Computed values

Calculations on orthorhombic Mg2 N3 V1 [Cmc2_1] with the study of doping limits (r²SCAN+rVV10, against HSE06's band edges) yield an EF − EV at the p-type doping limit of 0.99 eV, an n-type doping limit below the conduction band minimum of -0.30 eV and a higher of the two doping limits, each measured into the gap from its band edge of 0.99 eV.
Calculations on orthorhombic B2 C2 Mg1 [Cmce] with the study of doping limits (r²SCAN, against HSE06's band edges) yield an EF − EV at the p-type doping limit of 0.47 eV and an n-type doping limit below the conduction band minimum of -0.33 eV.
With the study of doping limits (r²SCAN+rVV10, against HSE06's band edges), we obtain for triclinic Ge5 Sn1 [P-1] an EF − EV at the p-type doping limit of -1.65 eV and an n-type doping limit below the conduction band minimum of -0.54 eV.
With the study of doping limits (r²SCAN+rVV10, against HSE06's band edges), we obtain for monoclinic Al5 Li1 Sb4 Te2 [C2] an EF − EV at the p-type doping limit of 0.58 eV, an n-type doping limit below the conduction band minimum of 0.64 eV and a lower of the n-type and p-type doping limits of 0.58 eV.
With the study of doping limits (r²SCAN, against HSE06's band edges), we obtain for cubic Bi1 O6 Pm3 [Ia-3] an EF − EV at the p-type doping limit of 0.03 eV and an n-type doping limit below the conduction band minimum of 1.74 eV.
With the study of doping limits (r²SCAN, against HSE06's band edges), we obtain for hexagonal Cs1 P1 Sn1 [P6_3mc] an EF − EV at the p-type doping limit of -1.02 eV and an n-type doping limit below the conduction band minimum of 0.27 eV.
With the study of doping limits (r²SCAN+rVV10, against HSE06's band edges), we obtain for rhombohedral Ga1 Ge1 S1 [R-3m] an EF − EV at the p-type doping limit of -0.93 eV.
With the study of doping limits (r²SCAN+rVV10, against HSE06's band edges), we obtain for tetragonal As1 B2 P1 [I-42d] an EF − EV at the p-type doping limit of -0.95 eV and an n-type doping limit below the conduction band minimum of -0.32 eV.
Calculations on rhombohedral Ga1 Te3 Zr1 [R-3] with the study of doping limits (r²SCAN+rVV10, against HSE06's band edges) yield an EF − EV at the p-type doping limit of -0.11 eV and an n-type doping limit below the conduction band minimum of -0.06 eV.
Calculations on triclinic In1 Li1 Mg3 Te5 [P1] with the study of doping limits (r²SCAN+rVV10, against HSE06's band edges) yield an EF − EV at the p-type doping limit of 0.96 eV, an n-type doping limit below the conduction band minimum of 0.88 eV and a lower of the n-type and p-type doping limits of 0.88 eV.
Calculations on cubic Ce1 O8 Th3 [Pm-3m] with the study of doping limits (r²SCAN, against HSE06's band edges) yield an EF − EV at the p-type doping limit of 1.25 eV and an n-type doping limit below the conduction band minimum of -0.77 eV.
Calculations on Cd8SnSi3O16 [C222] with the study of doping limits (r²SCAN, against HSE06's band edges) yield an EF − EV at the p-type doping limit of 1.41 eV and an n-type doping limit below the conduction band minimum of -1.05 eV.
With the study of doping limits (r²SCAN, against HSE06's band edges), we obtain for orthorhombic Cu1 P3 Si2 [Cmc2_1] an EF − EV at the p-type doping limit of -0.36 eV and an n-type doping limit below the conduction band minimum of -0.07 eV.
With the study of doping limits (r²SCAN+rVV10, against HSE06's band edges), we obtain for trigonal Cd1 Se1 [P3_121] an EF − EV at the p-type doping limit of 0.12 eV.
Calculations on Ba2ThTiO6 [R-3] with the study of doping limits (r²SCAN, against HSE06's band edges) yield an EF − EV at the p-type doping limit of 1.11 eV and an n-type doping limit below the conduction band minimum of -0.04 eV.
Calculations on CsAcTa2O7 [P4/mmm] with the study of doping limits (r²SCAN, against HSE06's band edges) yield an EF − EV at the p-type doping limit of 1.44 eV.
Calculations on triclinic I10 Lu6 Pt1 [P-1] with the study of doping limits (r²SCAN+rVV10, against HSE06's band edges) yield an EF − EV at the p-type doping limit of -0.40 eV.
With the study of doping limits (r²SCAN, against HSE06's band edges), we obtain for hexagonal Ca1 O1 [P6_3/mmc] an EF − EV at the p-type doping limit of -0.02 eV and an n-type doping limit below the conduction band minimum of -0.11 eV.
Calculations on tetragonal O6 Sn2 Zr1 [P4_2/mnm] with the study of doping limits (r²SCAN, against HSE06's band edges) yield an EF − EV at the p-type doping limit of 0.68 eV and an n-type doping limit below the conduction band minimum of 0.00 eV.
With the study of doping limits (r²SCAN+rVV10, against HSE06's band edges), we obtain for tetragonal Cs1 Ga1 Ge4 Se10 [I-4] an EF − EV at the p-type doping limit of 1.48 eV, an n-type doping limit below the conduction band minimum of 1.07 eV and a lower of the n-type and p-type doping limits of 1.07 eV.
Calculations on tetragonal Pb1 Ru4 Sn1 Zr2 [P4/mmm] with the study of doping limits (r²SCAN, against HSE06's band edges) yield an EF − EV at the p-type doping limit of -1.11 eV and an n-type doping limit below the conduction band minimum of 0.25 eV.
Calculations on orthorhombic I1 Mg8 Sb1 Te6 [Pmn2_1] with the study of doping limits (r²SCAN+rVV10, against HSE06's band edges) yield an EF − EV at the p-type doping limit of 1.23 eV, an n-type doping limit below the conduction band minimum of 1.05 eV and a lower of the n-type and p-type doping limits of 1.05 eV.
With the study of doping limits (r²SCAN, against HSE06's band edges), we obtain for chalcopyrite InAlAs2 [I-42d] an EF − EV at the p-type doping limit of -0.34 eV and an n-type doping limit below the conduction band minimum of -0.53 eV.
With the study of doping limits (r²SCAN, against HSE06's band edges), we obtain for orthorhombic Ca1 O4 Zn3 [Pmn2_1] an EF − EV at the p-type doping limit of 0.37 eV and an n-type doping limit below the conduction band minimum of -1.08 eV.
With the study of doping limits (r²SCAN, against HSE06's band edges), we obtain for orthorhombic Ge1 N2 Zn1 [C222] an EF − EV at the p-type doping limit of 1.18 eV and an n-type doping limit below the conduction band minimum of -0.16 eV.
With the study of doping limits (r²SCAN, against HSE06's band edges), we obtain for tetragonal ordered Ge0.125Si0.875 [I-42m] an EF − EV at the p-type doping limit of -1.38 eV and an n-type doping limit below the conduction band minimum of -1.27 eV.
Calculations on tetragonal Al3 Cu2 Mg1 P1 S5 [P-4] with the study of doping limits (r²SCAN, against HSE06's band edges) yield an EF − EV at the p-type doping limit of 1.10 eV, an n-type doping limit below the conduction band minimum of 1.07 eV and a lower of the n-type and p-type doping limits of 1.07 eV.
Calculations on HfTi3Si4O16 [P-4m2] with the study of doping limits (r²SCAN, against HSE06's band edges) yield an EF − EV at the p-type doping limit of 1.97 eV and an n-type doping limit below the conduction band minimum of -0.59 eV.
With the study of doping limits (r²SCAN+rVV10, against HSE06's band edges), we obtain for monoclinic Cl1 I2 Lu2 [C2/m] an EF − EV at the p-type doping limit of 0.03 eV and an n-type doping limit below the conduction band minimum of -0.79 eV.
With the study of doping limits (r²SCAN+rVV10, against HSE06's band edges), we obtain for trigonal Ga2 S2 Si1 [P-3m1] an EF − EV at the p-type doping limit of -0.64 eV and an n-type doping limit below the conduction band minimum of -0.13 eV.
Calculations on Ba4Sr(O2)5 [I4/m] with the study of doping limits (r²SCAN, against HSE06's band edges) yield an EF − EV at the p-type doping limit of -0.03 eV and an n-type doping limit below the conduction band minimum of 1.84 eV.
Calculations on tetragonal Al1 As4 Ga2 Tl1 [I-4] with the study of doping limits (r²SCAN, against HSE06's band edges) yield an EF − EV at the p-type doping limit of -0.13 eV and an n-type doping limit below the conduction band minimum of -0.47 eV.